Compound & Space group & Method & Result & expt. \\
\hline
Cs₂HPO₃ & Pnma, orthorhombic & r²SCAN shifted to the HSE06 gap & zero-frequency electronic refractive index 1.60; optical dielectric constant 2.56; refractive index at 589 nm 1.61; Δn(λ → ∞) 0.008; refractive-index anisotropy at 589 nm 0.010; νd 58 & - \\
Zr2Ni2Sn & P4/mbm & r2SCAN & Ni quadrupolar coupling constant CQ (absolute value) 13.3 MHz; highest Ni NQR frequency 7.22 MHz; tin electric field gradient (Vzz) 10.4 ×10²¹ V/m²; tin electric field gradient (EFG) asymmetry parameter 0.00 & - \\
Si & P21/m & r2SCAN & electron effective mass 0.30 mₑ & Si (phase not stated): electron mass 0.19 m_e (light electrons (smaller of two masses)) \\
AlPdAg₂F₆ & P1̄, triclinic & r2SCAN & cell volume per atom 12.8 A^3/atom & - \\
ZnBaS₂ & Pnma, orthorhombic & r²SCAN+rVV10 & electron effective mass 0.52 mₑ & - \\
Cu₂Pt₂La₃Ge₄ & Immm, orthorhombic & r2SCAN & mean Bader charge on lanthanum atoms 1.55 e; mean Bader charge on platinum atoms -0.92 e; mean Bader charge on copper atoms -0.49 e; mean Bader charge on germanium atoms -0.46 e & - \\
CaMn2(PO4)2 & C2/c & r²SCAN+U & Mn 3d electron count per atom (filled states) 5.2; manganese 3d band centre (filled states only, valence band top at zero) -2.41 eV; P 3p electron count per atom (filled states) 1.0; phosphorus 3p band centre (filled states only, valence band top at zero) -6.20 eV; O 2p electron count per atom (filled states) 5.1; oxygen 2p band centre (filled states only, valence band top at zero) -3.98 eV & - \\
Pt₆HfSc₅ & Immm, orthorhombic & r2SCAN & Sc 3d electron count per atom (filled states) 1.8; DOS-weighted average of E − EF over occupied Sc 3d states -3.07 eV; Hf 5d electron count per atom (filled states) 3.0; DOS-weighted average of E − EF over occupied Hf 5d states -3.68 eV; Pt 5d electron count per atom (filled states) 9.0; DOS-weighted average of E − EF over occupied Pt 5d states -3.91 eV & - \\
Rh₄Mn₃Sb & I4/mmm, tetragonal & r2SCAN & density of states at the Fermi level 0.20 per eV per atom & - \\
MnTl₂Br₄Cl & P4/mmm, tetragonal & r²SCAN+U+rVV10 & theoretical E_gap 0.00 eV & - \\
Au₂F₅ & C2/c, monoclinic & r2SCAN & electron effective mass 1.00 mₑ & - \\
Mn₂CdSrF₈ & Cmmm, orthorhombic & HSE06 & theoretical Eg (direct) 4.39 eV & - \\
AgGd₃O₆ & P1̄, triclinic & r2SCAN & electron density-of-states effective mass 2.0 mₑ; effective DOS Nc (T = 300 K) 7.1e+19 cm^-3; spacing of the two lowest conduction bands in the spin channel of the CBM 0.22 eV; effective mass of holes 2.5 mₑ; DOS effective mass m*_DOS (holes) 4.6 mₑ; effective density of states in the valence band at 300 K 2.5e+20 cm^-3 & - \\
GaCu₃La₂ & Pmm2, orthorhombic & r2SCAN & Ga 4s electron count per atom (filled states) 1.2; DOS-weighted average of E − EF over occupied Ga 4s states -6.30 eV; Ga 4p electron count per atom (filled states) 2.3; DOS-weighted average of E − EF over occupied Ga 4p states -1.91 eV & - \\
VGdB₄ & Pbam, orthorhombic & r2SCAN & bulk resistivity times mean free path along the axis where the product is largest 60.7 ×10⁻¹⁶ Ω m²; current spin polarisation P 9 % & - \\
ZnAuCa₃ & C2/m, monoclinic & r2SCAN & Au 5d electron count per atom (filled states) 9.9; DOS-weighted average of E − EF over occupied Au 5d states -4.84 eV; Zn 3d electron count per atom (filled states) 10; DOS-weighted average of E − EF over occupied Zn 3d states -7.46 eV & - \\
NiCu₂Te₃ & P2₁/m, monoclinic & r²SCAN+rVV10 & spectral position of the reflectivity minimum 400 nm; R at the reflectance dip 26 % & - \\
V₂Mn₃Co₃O₁₆ & P1, triclinic & r²SCAN+U & volume scaling exponent of the magnetic moment 1.55; modulus of hydrostatic compression 136 GPa & - \\
Zr₂La₅S₁₂ & C2/m, monoclinic & r²SCAN+rVV10 & zirconium electric field gradient (Vzz) 1.11 ×10²¹ V/m²; zirconium electric field gradient (EFG) asymmetry parameter 0.77; Zr quadrupolar coupling constant CQ (absolute value) 4.71 MHz; highest Zr NQR frequency 1.29 MHz & - \\
AuSeO₄ & P1̄, triclinic & r²SCAN+rVV10 & shortest Se–O bond length 1.60 Å; shortest Au–O bond length 2.00 Å & - \\
Li2HfN2 & P-3m1 & r2SCAN & Hf quadrupolar coupling constant CQ (absolute value) 488 MHz; highest Hf NQR frequency 105 MHz; nitrogen electric field gradient (Vzz) 0.35 ×10²¹ V/m²; nitrogen electric field gradient (EFG) asymmetry parameter 0.00; N quadrupolar coupling constant CQ (absolute value) 0.174 MHz; highest N NQR frequency 0.130 MHz & - \\
Cu₂Zr₂Si₃ & Cmcm, orthorhombic & r2SCAN & cell volume per atom 15.2 A^3/atom & - \\
Zn₃Mn₄Nb₂C₃ & C2/c, monoclinic & r2SCAN & shortest Mn–C bond length 1.98 Å; shortest Nb–C bond length 2.17 Å; distance between nearest zinc atoms 2.56 Å & - \\
InZn₂Rh₄Fe & P4/mmm, tetragonal & r2SCAN & ratio of absorption cross-section to particle volume for a small sphere suspended in water at wavelengths of 400 to 700 nm 13 μm²/μm³; ratio of absorption cross-section to particle volume for a small sphere suspended in water at wavelengths of 700 to 1350 nm 5.0 μm²/μm³ & - \\
Pd14AuZn & Amm2 & r2SCAN & ⟨V_Bader⟩(Pd) 15.1 Å3; ⟨V_Bader⟩(Au) 17.2 Å3; ⟨V_Bader⟩(Zn) 11.1 Å3 & - \\
AlMg₈ & I4/mmm, tetragonal & r2SCAN & K0 43 GPa & - \\
ZrPuCa₂N₄ & P2/m, monoclinic & r2SCAN & mean Bader charge on calcium atoms 1.44 e; mean Bader charge on plutonium atoms 1.98 e; mean Bader charge on zirconium atoms 2.29 e; mean Bader charge on nitrogen atoms -1.79 e & - \\
RhCo₂Se₄ & P1̄, triclinic & r2SCAN & maximum spin moment within an atomic sphere 1.27 μ_B & - \\
Pd₄RuY₅ & P4/mmm, tetragonal & r2SCAN & imaginary part of the interband dielectric function at 3 eV 6.3; imaginary part of the interband dielectric function at 5 eV 8.9 & - \\
PuZnCsTe₃ & Cmcm, orthorhombic & r²SCAN+rVV10 & theoretical E_gap 0.47 eV & - \\
InY₆Se₃S₂ & C2/m, monoclinic & r2SCAN & Y 4d electron count per atom (filled states) 2.1; In 5s electron count per atom (filled states) 1.2; DOS-weighted average of E − EF over occupied In 5s states -5.72 eV; In 5p electron count per atom (filled states) 2.5; DOS-weighted average of E − EF over occupied In 5p states -1.40 eV; Se 4p electron count per atom (filled states) 4.6 & - \\
monoclinic lanthanum orthotantalate & - & HSE06 & theoretical Eg (direct) 5.16 eV; bandgap calculated with spin–orbit coupling (SOC) 5.01 eV; theoretical direct band gap with SOC 5.11 eV & - \\